Zr3Ti3MnCo2Pd3 [Cmm2] | AM05 (remark: doubtful: it includes the strain energy of another functional's geometry) | energy of mixing from ZrTiCoPd and ZrTiMnPd in the P4mm structure 5.845 meV/atom